Calculated properties

r2SCAN predicts that the (110) surface plane of TaW$_{7}$ (No. 229) has a fluorine adsorption energy calculated with the r²SCAN functional of -1.59 eV.